Calculated properties

When Al(N(CH₃)₂)2I on Al/Sc-terminated Al₃Sc(111) is calculated with RPBE//rev-vdW-DF2 (remark: the same calculation in rev-vdW-DF2 missed its lab check; some starts fell apart, so it may be short-lived), the Ead (negative = bound) is -0.58 eV and the energy of formation from Al(s), CH₄(g), NH₃(g), HI(g) and H₂(g) is 2.72 eV.
We ran r2SCAN+rVV10 on atomic Cl adsorbed on β-Si₃N₄(0001) with 6.0 NH₂ and 6.0 NH per nm² (0.67 adsorbates per nm²) (remark: a self-trapped state could be lower; the gap nearly closes, so it's sensitive to the cell and method) and found that its dispersion component of the adsorption energy from the nonlocal correlation functional is -0.13 eV, its ΔZPVE upon adsorption is 0.02 eV and its highest normal-mode wavenumber of the adsorbate in the harmonic approximation is 141 cm-1.
We ran RPBE on rescaled r2SCAN geometries on oxygen interstitial migration in tungsten (Pm3̄n) (remark: the same calculation in r2SCAN missed its lab check on diffusivities) and found that its activation barrier for 3D migration neglecting zero-point vibrational energy is 1.10 eV and its energy barrier to diffusion in 3D with zero-point vibrational energy from r2SCAN is 1.08 eV.
When polar orthorhombic (Pca21) HfO₂ with N on 6.25% of the anion sites and compensating vacancies on 3.12% of the O sites (fully relaxed Hf₃₂O₅₈N₄ supercell) is calculated with DFT-LDA (remark: not checked against measurements), the a lattice parameter is 5.142 Å, the lattice parameter b is 5.002 Å and the c-axis lattice parameter is 5.016 Å.
We ran rev-vdW-DF2 on SnH₄ adsorbed on the bare (111) facet of Cu (coverage 1.14 per nm², reacted: split into SnH2 (on Cu) and 2 × H (on Cu), 2 Sn-H bonds opened) and found that its shortest interfacial Sn-Cu bond, adsorbate Sn to substrate Cu is 2.63 Å.
When the reaction Sb (adatom) + P (top layer) → Sb (top layer) + P (adatom) (incorporation of an adatom) on adsorbate-free InP(110) (1.47 nm² supercell) is calculated with HSE06-D3(BJ)//r2SCAN+rVV10 (remark: includes a rearrangement of the surface; its k-points omit Γ, so the gap may be too wide), the computed gap of the thin slab with its surface states (with Sb in the top layer, and the P atom that it displaced as an adatom nearby) is 1.39 eV, the highest occupied level of the slab (with Sb in the top layer, and the P atom that it displaced as an adatom nearby, relative to vacuum) is -5.56 eV and the lowest unoccupied level of the slab (with Sb in the top layer, and the P atom that it displaced as an adatom nearby, relative to vacuum) is -4.17 eV.
We ran DFT-LDA on rutile-structured TiO₂ ((110) film at +3% biaxial strain, space group Ima2, the ideal rutile cell's axes a ≤ b, single domain at 0 K and fixed strain) (remark: the same calculation in r2SCAN+rVV10 missed its lab check; the cell is polar, so this may be a frozen ferroelectric's response; undoped rutile TiO2 comes out much too soft) and found that its effective dielectric constant perpendicular to the film plane over a ±1 MV/cm field range is 87.0, its P(1 MV/cm) − P(0) along the film normal is 7.61 μC/cm2 and its capacitive energy density at 1 MV/cm (E ⊥ film plane) is 3.78 J/cm³.
We ran DFT (PBEsol) on wurtzite GaN with 12.5% Mg on the cation sublattice compensated by V_N on 4.17% of N sites (zero pressure, one Ga₄₂Mg₆N₄₆ SQS) (remark: not checked against measurements) and found that its a lattice parameter is 3.216 Å and its c-axis lattice parameter is 5.217 Å.
We ran r2SCAN meta-GGA on an O atom (bonded to 1 Ga and 3 Zn; 2.89 Å from the defect) at an O vacancy holding one H (charge -1; as H on metal; the missing O was bonded to 4 Zn; nearest metals Zn at 1.7 Å, Zn at 2.1 Å, Zn at 2.2 Å, Zn at 2.7 Å and Ga at 3.1 Å) in amorphous Ga-Zn oxide (Ga:Zn = 1:5) (remark: not checked against measurements; a learned potential made the glass; it may ionize in a larger cell; metals trap two of the electrons, and in HSE06 such forms are almost never as stable as charge +1; without the cell's charged background, about 0.2 eV higher per unit of positive charge; with the core hole its sign may differ) and found that its ΔEB(O 1s, initial state) with respect to the pristine-film O average is 0.37 eV and its ΔEB(O 1s, initial state) with respect to the same site in the defect-free cell is -0.08 eV.
We ran ωB97X-D3(BJ) on gaseous MoO2(NH2NH)I and found that its electric dipole magnitude is 6.19 D.
When an O atom (bonded to 3 In and 1 Zn; 3.23 Å from the defect) at interstitial H (charge +1; as a hydroxyl; nearest metals Zn at 2.5 Å, Zn at 2.6 Å, In at 2.8 Å, Zn at 2.9 Å and Zn at 3.0 Å) in amorphous oxide with a metal composition of In:Ga:Zn = 2:1:2 is calculated with r2SCAN meta-GGA (remark: not checked against measurements; a learned potential made the glass; without the cell's charged background, about 0.2 eV higher per unit of positive charge; with the core hole its sign may differ), the ΔEB(O 1s, initial state) with respect to the pristine-film O average is 0.33 eV and the ΔEB(O 1s, initial state) with respect to the same site in the defect-free cell is 0.13 eV.
When BaTiO₃ perovskite ((110) film, 0% epitaxial strain, R3m structure) is calculated with r2SCAN+rVV10 (remark: not checked against measurements), the CN_eff(Ti) is 5.1, the largest titanium shift from the ideal position is 0.19 Å and the largest oxygen shift from the ideal position is 0.03 Å.
We ran r2SCAN+rVV10//rev-vdW-DF2 on the elementary step SiI₂* + * → SiI* + I* on C54-TiSi₂(111) with Si termination (remark: the same calculation in rev-vdW-DF2 missed its lab check) and found that its forward barrier Ea,fwd, referenced to the adsorbed reactant is 0.46 eV and its saddle-point energy with respect to the gaseous reactant is -1.98 eV.
We ran HSE06 hybrid DFT on a vacant O site near the interface of (001)-oriented monoclinic ZrO₂ on amorphous SiO₂ (4.9 Å from interface 1 in a-SiO₂, coordinated by 2 Si) (remark: one site in one model; a metastable level; this method missed its lab check; includes rebonding) and found that its vertical charge-transition level from +1 to 0, measured from the m-ZrO₂ valence-band maximum is 3.65 eV, its relaxation energy after the vertical transition from charge +1 to 0 is 2.40 eV and its ΔQ = (Σ mi ΔR_i²)^½ between charge states +1 and 0 is 4.1 amu^½ Å.
When an O atom (bonded to 3 In; 3.75 Å from the defect) at interstitial H (charge -1; as a hydroxyl; nearest metals Zn at 2.4 Å, In at 2.7 Å, In at 2.8 Å, Zn at 2.9 Å and In at 2.9 Å) in amorphous InGaZnO4 of low density (4.75 g/cm³) is calculated with r2SCAN meta-GGA (remark: such values missed their lab check; a learned potential made the glass; metals trap two of the electrons, and in HSE06 such forms are almost never as stable as charge +1; includes a lasting rearrangement of the glass), the C_Q (e²qQ/h) of ¹⁷O is 5.06 MHz and the electric field gradient asymmetry parameter is 0.49.
We ran PBE0-D3(BJ) on the gas-phase reaction Ge(iBu)Cl3 → GeCl3 + iBu and found that its Ge-C bond distance to the departing ligand in the reactant complex is 1.935 Å, its total Mayer-Wiberg bond order to the leaving ligand is 0.88, its relaxed force constant of the bond that breaks is 254 N/m, its net Bader charge on the leaving group in the reactant is -0.20 e and its bond snapping energy (electronic, unrelaxed fragments) is 353 kJ mol⁻¹.
We ran rev-vdW-DF2 on CH₃CH₂CH₃_ads on ruthenium (101̄5) and found that its d(C–C) in the adsorbate is 1.53 Å.
When the decomposition of adsorbed Al(acac)(N(CH₃)₂)2 to adsorbed Al(N(CH₃)₂)2 and adsorbed acetylacetonate on the Al/Ir-terminated (110) surface of IrAl (acac: acetylacetonate) is calculated with optB88-vdW//rev-vdW-DF2 (remark: the same calculation in rev-vdW-DF2 missed its lab check; the saddle has no imaginary mode on a rigid slab; the barrier may be too low, as DFT didn't follow the whole path), the forward barrier Ea,fwd, referenced to the adsorbed reactant is 0.92 eV and the saddle-point energy with respect to the gaseous reactant is -1.72 eV.
We ran HSE06 hybrid DFT on the fluorine–arsenic complex (Fᵢ–As_Ge) in diamond-cubic germanium (ground-state structure at each charge state q) and found that its lowest principal value of the force dipole tensor at defect charge q = 0 (positive when it dilates the crystal) is 3.7 eV, its intermediate eigenvalue of the elastic dipole tensor in charge state 0 (positive for lattice expansion) is 3.7 eV and its elastic dipole tensor, max. principal value (q = 0, > 0 for expansion) is 4.6 eV.
When interstitial K in alpha-Ga2O3 (R-3c) (with the pure elements as reservoirs) is calculated with r2SCAN with HSE06 band edges (remark: a lower state may be missing; not checked against measurements), the defect formation energy with EF halfway between the VBM and CBM is 5.01 eV and the energetically most favorable charge state, Fermi level halfway between VBM and CBM is 1 e.
When the gas-phase dissociation GeH(NMe2) → GeH + NMe2 is calculated with r2SCAN-D4//ωB97X-D3(BJ) (remark: not checked against measurements), the bond dissociation energy at 0 K is 3.19 eV.
When the reaction O-H* + Ru(EtCp)2 → O-Ru(EtCp)* + EtCpH (Ru(EtCp)2 = bis(ethylcyclopentadienyl)ruthenium) at a full inhibitor layer of acetylacetone (enol) (bound by Hacac + OH* → C5H7O2* + H2O; 3.0 per nm²) on hydroxylated monoclinic ZrO2(-111), with 4.5 bridging OH per nm² (1.33 nm² cell, gas at 10 Pa) is calculated with transition-state theory on rev-vdW-DF2//r2SCAN+rVV10 (remark: not checked against measurements; from a constrained structure, not a true saddle; with estimated vibrations), the Arrhenius activation energy at 250 °C, relative to the adsorbed state is 5.49 eV, the log10 of the surface reaction rate constant relative to the adsorbed state, k in s⁻¹, T = 250 °C is -40.4 and the log10 of the reaction probability per impingement at T = 250 °C is -53.9.
When one Mg atom on free-standing monolayer graphene with three missing atoms forming a trivacancy (at the transition state for crossing the sheet) is calculated with r2SCAN+rVV10, the atom-to-midplane distance of the sheet is 0.11 Å, the QB(Mg) is 1.67 e, the atomic moment of magnesium by Hirshfeld analysis is 0.01 Bohr magnetons, the net spin moment is 0 Bohr magnetons, the shortest Mg-C distance is 1.97 Å and the energy cost of deforming the sheet is 1.41 eV.
We ran binary-encounter-Bethe (BEB) theory on Hartree-Fock orbitals with an ωB97M-V threshold on gaseous ZnEt(OSiH3) (name: ethyl(siloxo)zinc) (remark: not checked against measurements) and found that its total ionisation cross section σ_ion for 100 eV electrons is 13.0 Å², its total ionisation cross section σ_ion for 200 eV electrons is 10.7 Å², its total ionisation cross section σ_ion for 500 eV electrons is 6.63 Å² and its total ionisation cross section σ_ion for 1000 eV electrons is 4.14 Å².
When the reaction Al(CH3CH(CH2)CH3)3(g) + Ni(EtCp)2(g) → NiAl(s) + 2 cyclo[C(CHCH3)CHCHCHCH](g) + 3 CH3C(CH2)CH3(g) + 5/2 H2(g) is calculated with ωB97M-V with measured sublimation enthalpies and rev-vdW-DF2's formation energy of the solid (remark: this method missed its lab check), the enthalpy of reaction at 298 K is 2.34 eV.
When gaseous Nb(NtBu)(OH)3 (name: (tert-butylimido)trihydroxoniobium) is calculated with B2GP-PLYP-D3(BJ)//ωB97X-D3(BJ) (remark: not checked against measurements), the vertical ionization potential is 9.47 eV, the adiabatic ionization potential is 8.50 eV, the adiabatic electron affinity (EA_a) is -0.17 eV and the anion vertical electron detachment energy (VEDE) is 0.89 eV.
We ran r2SCAN on r2SCAN+rVV10 geometries on one Xe atom in porous organosilicate glass (SiCOH) with two methyl groups to three Si (modelled as Si27C18O45H54) (at one cell's bottleneck, centred 2.52 Å from the nearest atom of the undisturbed glass, closest contact Xe to H 3.04 Å) (remark: not checked against measurements; the glass is a bond-switching model; the top is approximate, as no saddle converged) and found that its Ea for permeation (highest transition state on the easiest route through the glass vs. the free gas) is 0.06 eV and its diffusion barrier (highest point on the lowest-barrier path through the glass, relative to the lowest-energy site) is 0.10 eV.
When the gas-phase reaction SiMe3(OAc) → SiMe3 + OAc is calculated with a collision-limit estimate on ωB97M(2)//PBE0-D3(BJ) (remark: not checked against measurements), the log10 of an upper bound on the high-pressure rate constant in s⁻¹ at 200 °C is -37.4, the log10 of an upper bound on the high-pressure rate constant in s⁻¹ at 300 °C is -27.5 and the log10 of an upper bound on the high-pressure rate constant in s⁻¹ at 400 °C is -20.5.
We ran HSE06 hybrid DFT on an O atom (bonded to 1 H at 1.00 Å and 2 Si at 1.75 to 1.78 Å; bonded to the added H; 0.9 Å into the amorphous SiO2 from the interface at the Si face (0001) of 4H-SiC) at a regular C-C bond with added H (charge +1; 0.2 Å into the 4H-SiC from the interface at the Si face (0001) of 4H-SiC) in a stack of SiO2 on the polar faces of 4H-SiC (model 4) (remark: one small model of the interface; the passivant doesn't stay bonded at the defect) and found that its O IAO charge (ground state) is -0.74 e.
We ran HSE06 on r2SCAN+rVV10 geometries on P42/nmc tetragonal Hf₀.₅Zr₀.₅O₂ containing 6.25% tin on the metal sites (zero pressure, one Hf₁₅Zr₁₅Sn₂O₆₄ SQS) (remark: the same calculation in r2SCAN+rVV10 missed its lab check) and found that its relative energy with respect to the ferroelectric Pca2_1 phase is 48.4 meV per formula unit.
We ran DD-r2SCAN on N on O's site next to interstitial Li in monoclinic HfO2 (P21/c) (in its lowest form at each charge) (remark: the pair may not be bound; its two charges lie on unlike sites or axes; not checked against measurements) and found that its ε(+2/0) − Ev is 1.82 eV, its dε(+2/0)/dP, referenced to the VBM is -2 meV/GPa and its pressure coefficient of the (+2/0) transition level relative to the conduction band, as depth below the CBM is 10 meV/GPa.
We ran HISS on O interstitial in amorphous In-Ga-O (In:Ga = 1:1) (at a site where it rests at charge 0 as a peroxide ion, with O bonded to Ga at 1.93 Å, Ga at 1.94 Å, and O bonded to Ga at 1.98 Å, In at 2.15 Å, Fermi level at the conduction band minimum, against ½O2) (remark: a learned potential made the glass; not checked against measurements, and a related check on crystals missed; one site in one model; includes a lasting rearrangement of the glass) and found that its energy required to form the defect in charge state -2 is -2.30 eV.